Computed values

| Formula | Case | Theory | Remark | Hf 4f7/2 core ionization energy (relative to the vacuum level of the surface with no adsorbate, calibrated using one experimental peak) [eV] |
|---|---|---|---|---|
| hydroxylated monoclinic HfO2(001) surface (7.6 bridging OH/nm²) | surface Hf atom (bonded to 6 O, and to O of the adsorbate; 1.1 Å below the adsorbate-free surface's top heavy atom) beside adsorbed atomic O, adsorbate coverage of 0.95 per nm² | r2SCAN ΔSCF on r2SCAN+rVV10 geometries | its lab check passed, but had no case like this; its calibration, in a metal, may not carry over; less sure for a transition metal in a compound | 21.51 |